Simulation summary

- V$_2$Co$_3$Rh$_3$ [Pmmm, No. 47]: r2SCAN meta-GGA average Bader charge of V 1.19 e, average Bader charge of Co -0.05 e, average Bader charge of Rh -0.74 e
- Ca$_2$Cu$_3$ZnSn$_4$ [P$\bar{4}$m2, No. 115]: r2SCAN meta-GGA average Bader charge of Ca 1.42 e, average Bader charge of Cu -0.43 e, average Bader charge of Zn -0.05 e, average Bader charge of Sn -0.37 e